Computed values

With DFT-HSE06, we obtain for cubic PtNiAl2 intermetallic (space group Fm-3m) a volume of 13.1 Å³/atom.
With r2SCAN+D3(BJ), we obtain for VPtS3Se (space group P3m1) (spins ferromagnetic) a volume of 19.1 Å³/atom.
Calculations on tetragonal CaZr2Mo intermetallic (space group P4/mmm) with DFT-PBEsol yield a volume of 24.1 Å³/atom.
With PET-OMat-S (machine-learned potential), we obtain for tetragonal Co2CuAl3 intermetallic (space group P4/mmm) ((100) plane strained biaxially by +1.5%) a volume of 12.4 Å³/atom.
Calculations on orthorhombic Ag3Cu intermetallic (space group Pmmn) with DFT-HSE06 yield a volume of 16.4 Å³/atom.
Calculations on InAl2C (space group P63/mmc) (at 4 GPa) with OFR2 yield a volume of 14.2 Å³/atom.
With DFT-PBEsol, we obtain for monoclinic CdSnSTe (space group Cm) (at a pressure of 1.5 GPa) a volume of 24.4 Å³/atom.
Calculations on tetragonal titanium orthosilicate (space group I41/a) with DFT-PBEsol yield a volume of 8.8 Å³/atom.